First-principles data

When one adsorbed Ta atom on an Ir(111) substrate is calculated with r2SCAN+rVV10, the closest Ir separation at the energetically most favourable adsorption site is 2.39 angstrom, the elevation above the unadsorbed surface's outermost atom at the energetically lowest site is 1.82 angstrom, the Bader charge q in the most favorable site is 1.23 e, the absolute value of the Hirshfeld-projected spin moment on the adatom, most stable site is 0.00 μB and the energy of the hcp hollow relative to the fcc hollow is -0.282 eV.